Simulation summary

At the r2SCAN level, I substituting for Te in Sc4CuTe (space group P21/m) (1 in 4) shows a lattice constant a of 5.797 Å, a lattice constant b of 6.049 Å, a lattice constant c of 8.051 Å, a mean distance from the doped site to its 9 nearest neighbours of 3.124 Å and a change in volume per atom of 0.805 %.
According to r2SCAN, Ag substituting for Cu in Na3Cu2SbO6 (space group C2/m) (1 in 6) (remark: not the ground state) has a lattice constant a of 5.799 Å, a lattice constant b of 8.929 Å, a lattice constant c of 5.856 Å, a mean distance from the doped site to its 4 nearest neighbours of 2.163 Å and a change in volume per atom of 2.182 %.
According to r2SCAN, TiNi2Al (space group P63/mmc, No. 194) has a lattice constant a of 3.990 Å and a lattice constant c of 7.576 Å.
According to PBEsol, Ti2VFe (space group P4/mmm, No. 123) has a lattice constant a of 2.930 Å, a lattice constant c of 6.297 Å, a density of 6.222 g/cm³, a mean distance to the nearest neighbour of 2.568 Å and a shortest distance between two atoms of 2.533 Å.
At the r2SCAN level, an Au substitutional on Pt in SrCaPtAl (space group R3m, No. 160) (25% Au doping) shows a lattice constant a of 4.353 Å, a lattice constant c of 23.50 Å, a mean distance from the doped site to its 3 nearest neighbours of 2.585 Å and a change in volume per atom of 1.386 %.
At the r2SCAN level, BaLa2O2 (space group I4/mmm, No. 139) shows a lattice constant a of 4.184 Å, a lattice constant c of 19.83 Å, a density of 4.277 g/cm³, a mean distance to the nearest neighbour of 2.744 Å and a shortest distance between two atoms of 2.384 Å.
According to HSE06, a Ge substitutional on O (3-fold site) in baddeleyite (ZrO2) (1 of 16 replaced) has a lattice constant a of 5.224 Å, a lattice constant b of 5.314 Å, a lattice constant c of 5.328 Å, a mean distance from the doped site to its 3 nearest neighbours of 2.354 Å and a change in volume per atom of 3.582 %.
At the r2SCAN level, a Ba substitutional on Rb in Cs4RbCuO2Se (space group P4/mmm, No. 123) (1 of 4 replaced) shows a lattice constant a of 5.943 Å, a lattice constant c of 8.974 Å, a mean distance from the doped site to its 2 nearest neighbours of 2.512 Å and a change in volume per atom of 0.124 %.